Simulation summary

compound, symmetry, case, functional, remark, mean electron effective mass [m_e]
triclinic ZrICl, "P1, no. 1", P1 ordered phase, rVV10, doubtful, 0.63